{"formula": "one Na atom on free-standing monolayer 1H-MoS2 with a vacancy of one Mo and three of its S neighbours (cut from the upper face)", "case": "at the transition state for passing through", "xc": "r²SCAN+rVV10", "signed height from the midplane of the layer, positive above [angstrom]": -0.46, "net atomic charge of Na from Bader analysis [e]": 0.81, "Hirshfeld spin moment of Na [μB]": 0.02, "total spin moment of the cell [μB]": 1, "minimum Na–S distance [angstrom]": 2.45, "minimum Na–Mo distance [angstrom]": 3.05}
{"formula": "one Bi atom on a free-standing h-BN sheet, one layer thick, with a 21.8° grain boundary built from 5-7 dislocation cores with B-B bonds", "case": "binding site reached from above the sheet", "xc": "r²SCAN+rVV10", "remark": "this method missed its lab check", "signed height from the midplane of the layer, positive above [angstrom]": 3.09}
{"formula": "one Ru atom on a suspended 1H-MoS2 monolayer having a single upper-face S vacancy, with 2% biaxial tensile strain", "case": "binding site reached from above the sheet", "xc": "r²SCAN+rVV10", "remark": "this method missed its lab check", "signed height from the midplane of the layer, positive above [angstrom]": 1.85}
{"formula": "single Ga atom on freestanding GaS monolayer with one S vacancy in the top S layer", "case": "binding site reached from above the sheet", "xc": "r²SCAN+rVV10", "remark": "this method missed its lab check", "signed height from the midplane of the layer, positive above [angstrom]": 3.53}